Calculated properties

formula	system	method	result
α-cristobalite SiO<sub>2</sub>(101) with 2.4 -OSi(CH3)3 nm⁻² and 2.4 OH nm⁻²	etch step (*O)Si(CH3)3 + HCl(g) → (*O)SiCl(CH3)2 + CH4(g) (HCl replacing CH3), simulation cell with a 1.63 nm² cross-section parallel to the surface	r2SCAN+rVV10	Si-Cl separation at the saddle point (bond formed in the reaction) 2.73 Å; C-H separation at the saddle point (bond formed in the reaction) 1.21 Å; Cl-H separation at the saddle point (bond broken in the reaction) 1.84 Å; Si-C separation at the saddle point (bond broken in the reaction) 2.21 Å; lower bound for the TS imaginary mode (magnitude) 281 cm^-1
Si(110) slab with one H adsorbed on each Si atom of the top layer	reaction Si-H* + MoO2Cl2 → Si-Cl* + MoHO2Cl, cell footprint 1.25 nm²	r2SCAN+rVV10	d<sub>TS</sub>(Si–Cl) of the bond formed in the reaction 2.51 Å; d<sub>TS</sub>(Mo–H) of the bond formed in the reaction 1.85 Å; d<sub>TS</sub>(Si–H) of the bond cleaved in the reaction 1.81 Å; lower bound on the saddle-point imaginary frequency 122 cm^-1